amorphous SiO₂ with 4.1×10¹⁴ OH/cm², reaction O-[C5H13O2Si]* + Hf(MeCp)2Me(OMe) → O-Hf(MeCp)2(OMe)* + [C5H13O2Si]Me (Hf(MeCp)2Me(OMe) = methoxo(methyl)bis(methylcyclopentadienyl)hafnium) at a full inhibitor layer of trimethoxy(propyl)silane (bound by Si(nPr)(OMe)3 + H* → SiC5H13O2* + CH4O; 2.8 per nm²), 1.45 nm² supercell; ωB97M-V//r2SCAN+rVV10 (remark: not checked against measurements; from a constrained structure, not a true saddle; one patch of a glass that a learned potential made; the slab has a lower form); transition-state energy (relative to the separated reactants) 2.90 eV; activation barrier (from the adsorbed state) 3.72 eV
bare TiN(100), reaction [C5HF6O2]* + Ru(EtCp)2 → EtCp* + [C5HF6O2]Ru(EtCp)* (Ru(EtCp)2 = bis(ethylcyclopentadienyl)ruthenium) at a full inhibitor layer of hexafluoroacetylacetone (enol) (bound by Hhfac → C5HO2F6* + ½ H2; 2.8 per nm²), 1.78 nm² cell; r2SCAN+rVV10 (remark: not checked against measurements; from a constrained structure, not a true saddle); transition-state energy (relative to the separated reactants) 7.79 eV
bare ruthenium(0001), reaction HfCp(NMe2)3 → C11H22HfN3* + H* (by C-H scission; HfCp(NMe2)3 = (cyclopentadienyl)tris(dimethylamido)hafnium) at a full inhibitor layer of N,N-dimethylaniline (bound by PhNMe2 → C8H10N* + ½ H2; 1.9 per nm²), 1.57 nm² supercell; optB88-vdW//r2SCAN+rVV10 (remark: not checked against measurements); transition-state energy (relative to the separated reactants) 0.57 eV; activation barrier (from the adsorbed state) 1.52 eV; shift of the transition-state energy by the inhibitor (inhibited less uninhibited surface, each at its best site) 2.74 eV
amorphous HfO₂ with 6.7×10¹⁴ OH/cm², reaction [C4H9S]* + Hf(MeCp)2Me(OMe) → Me* + [C4H9S]Hf(MeCp)2(OMe) (Hf(MeCp)2Me(OMe) = methoxo(methyl)bis(methylcyclopentadienyl)hafnium) at a full inhibitor layer of butanethiol (bound by BuSH + OH* → C4H9S* + H2O; 3.3 per nm²), less one molecule per cell,, 1.19 nm² supercell; optB88-vdW//r2SCAN+rVV10 (remark: not checked against measurements; one patch of a glass that a learned potential made); transition-state energy (relative to the separated reactants) 0.29 eV; activation barrier (from the adsorbed state) 1.49 eV; reaction energy (from the separated reactants to the adsorbed products) 0.22 eV; reaction energy (from the separated reactants to the separated products) 1.58 eV
amorphous Si₃N₄ with surface densities of 4.3 NH₂ and 4.3 NH per nm², reaction Mo(CO)6 → MoC6O6(NH2)* (in which the surface's Si-N bond parts, with what it took from the surface in brackets) at a full inhibitor layer of trichloro(propyl)silane (bound by Si(nPr)Cl3 + H* → SiC3H7Cl2* + HCl; 2.6 per nm²), 1.16 nm² supercell; HSE06-D3(BJ)//r2SCAN+rVV10 (remark: not checked against measurements; a higher saddle may lie on the way; an unconfirmed saddle; its edge-sharing tetrahedra may be unusually reactive; one patch of a glass that a learned potential made; the slab has a lower form); transition-state energy (relative to the separated reactants) 2.61 eV; activation barrier (from the adsorbed state) 3.27 eV; shift of the transition-state energy by the inhibitor (inhibited less uninhibited surface, each at its best site) 1.73 eV
amorphous Ta₂O₅ with 4.7×10¹⁴ OH/cm², reaction O-H* + MoO2Cl2 → O-MoOCl2(OH)* at a full inhibitor layer of aniline (bound by aniline + OH* → C6H6N* + H2O; 3.9 per nm²), less one molecule per cell,, 1.27 nm² supercell; HSE06-D3(BJ)//r2SCAN+rVV10 (remark: not checked against measurements; an unconfirmed saddle; one patch of a glass that a learned potential made; the slab has a lower form); transition-state energy (relative to the separated reactants) 0.34 eV; activation barrier (from the adsorbed state) 1.11 eV; shift of the transition-state energy by the inhibitor (inhibited less uninhibited surface, each at its best site) 2.08 eV
amorphous Al2O3 with 7.2 OH per nm², reaction AlMe3 → AlMe2* + Me* (AlMe3 = trimethylaluminium) at a full inhibitor layer of aniline (bound by aniline + OH* → C6H6N* + H2O; 4.5 per nm²), 1.11 nm² cell; ωB97M-V//r2SCAN+rVV10 (remark: not checked against measurements; from a constrained structure, not a true saddle; one patch of a glass that a learned potential made; the slab has a lower form); transition-state energy (relative to the separated reactants) 1.22 eV; activation barrier (from the adsorbed state) 1.74 eV; shift of the transition-state energy by the inhibitor (inhibited less uninhibited surface, each at its best site) 2.50 eV
bare tungsten(110), reaction HfCl4 → HfCl3* + Cl* at a full inhibitor layer of benzaldehyde (bound by benzaldehyde → C7H5O* + ½ H2; 2.0 per nm²), less one molecule per cell,, 1.48 nm² supercell; rev-vdW-DF2//r2SCAN+rVV10 (remark: not checked against measurements); transition-state energy (relative to the separated reactants) -2.54 eV; activation barrier (from the adsorbed state) 0.09 eV; shift of the transition-state energy by the inhibitor (inhibited less uninhibited surface, each at its best site) 0.08 eV; reaction energy (from the separated reactants to the adsorbed products) -2.65 eV
OH-containing amorphous SiO₂ (OH/Si molar ratio 1/6, cell composition Si₃₆O₇₅H₆), reaction Si-OH + H2O → Si-OH + H2O of one molecule with one Si-OH bond, r(Si–O) = 1.61 Å, θ(Si–O–H) = 120°, one bond selected for low ETS, attacked Si CN = 4 (O), leaving O CN = 1 (H) + 1 (Si); PBE0-D3(BJ) on r2SCAN+rVV10 geometries (remark: barely checked against measurements; the glass is a bond-switching model; probably about 0.2 eV too low, to judge by coupled cluster on molecules); transition-state energy (relative to the free gas and the empty glass) 0.75 eV; activation barrier (from the molecule's lowest state beside the bond) 1.51 eV
amorphous TiO₂ with 4.1×10¹⁴ OH/cm², reaction O-H* + MoO2(acac)2 → O-MoO2(acac)* + Hacac (MoO2(acac)2 = bis(acetylacetonato)dioxomolybdenum), 1.46 nm² supercell; rev-vdW-DF2//r2SCAN+rVV10 (remark: r2SCAN+rVV10 missed its lab check on barriers; a lower path may exist; one patch of a glass that a learned potential made; the saddle may be that of another motion); transition-state energy (relative to the separated reactants) -0.69 eV
amorphous WO3 with 4.1 OH per nm² (a model of tungsten's native oxide), reaction [C2H5O]* + MoO2Cl2 → Cl* + [C2H5O]MoO2Cl at a full inhibitor layer of ethanol (bound by EtOH + OH* → C2H5O* + H2O; 3.4 per nm²), less one molecule per cell,, 1.46 nm² cell; rev-vdW-DF2//r2SCAN+rVV10 (remark: not checked against measurements; from a constrained structure, not a true saddle; one patch of a glass that a learned potential made; the true top may be higher); transition-state energy (relative to the separated reactants) 0.49 eV; activation barrier (from the adsorbed state) 1.05 eV
borophosphosilicate glass with three B and two P to 14 Si (modelled as Si28B6P4O75), reaction Si-O + HF → Si-F + H-O of one molecule with one Si-O bond, at one 1.61 Å bond picked as typical, with the attacked Si bonded to 4 O, and the leaving O to 2 Si at an angle of 137° to the bond; rev-vdW-DF2 on r2SCAN+rVV10 geometries (remark: barely checked against measurements; the glass is a bond-switching model; probably about 0.2 eV too low, to judge by coupled cluster on molecules; the highest of 2 saddles); transition-state energy (relative to the free gas and the empty glass) 0.92 eV; activation barrier (from the molecule's lowest state beside the bond) 1.08 eV
bare platinum(111), reaction MoCl5 → MoCl4* + Cl*, 1.07 nm² supercell; rev-vdW-DF2//r2SCAN+rVV10 (remark: r2SCAN+rVV10 missed its lab check on barriers; its electronic state is in doubt); transition-state energy (relative to the separated reactants) -2.36 eV
bare copper(111), reaction HfCpCl3 → HfCl3* + C5H5* (HfCpCl3 = trichloro(cyclopentadienyl)hafnium) at a full inhibitor layer of acetylacetone (enol) (bound by Hacac → C5H7O2* + ½ H2; 2.7 per nm²), 1.48 nm² supercell; rev-vdW-DF2//r2SCAN+rVV10 (remark: not checked against measurements; from a constrained structure, not a true saddle; the inhibitors move aside, over an unknown barrier); transition-state energy (relative to the separated reactants) 0.38 eV; activation barrier (from the adsorbed state) 0.94 eV; shift of the transition-state energy by the inhibitor (inhibited less uninhibited surface, each at its best site) 0.07 eV
bare molybdenum(110), reaction Mo(PhEt)2 → C16H19Mo* + H* (by C-H scission; Mo(PhEt)2 = bis(ethylbenzene)molybdenum) at a full inhibitor layer of bis(dimethylamino)dimethylsilane (bound by SiMe2(NMe2)2 → SiC6H17N2* + ½ H2; 2.0 per nm²), less one molecule per cell,, 1.54 nm² supercell; optB88-vdW//r2SCAN+rVV10 (remark: not checked against measurements; a spectator ligand has slipped on or left its metal; a structure isn't fully relaxed); transition-state energy (relative to the separated reactants) -2.12 eV; shift of the transition-state energy by the inhibitor (inhibited less uninhibited surface, each at its best site) 0.74 eV; reaction energy (from the separated reactants to the adsorbed products) -2.60 eV
bare C54-TiSi2(001), reaction MoCl5 → MoCl4* + Cl* at a full inhibitor layer of butanal (bound by butanal → C4H7O* + H*; 3.8 per nm²), less one molecule per cell,, 1.57 nm² cell; optB88-vdW//r2SCAN+rVV10 (remark: not checked against measurements; an unconfirmed saddle; other bonds change too; the inhibitors move aside, over an unknown barrier; the slab has a lower form); transition-state energy (relative to the separated reactants) -3.20 eV; shift of the transition-state energy by the inhibitor (inhibited less uninhibited surface, each at its best site) 3.60 eV